bare (0001) surface of α-Al2O3, surface Al atom (bonded to 3 O, and to N of the adsorbate; 0.4 Å above the adsorbate-free surface's top heavy atom) beside reacted SiH3(NiPr2) (split into C6H16NSi (on Al and O) and H (on Al)), at a coverage of 0.73/nm² | r²SCAN+rVV10 (remark: other products may be lower) | shortest Al–O bond: 1.69 Å | d_max(Al–O): 1.85 Å | Al–N bond length to the adsorbate: 1.99 Å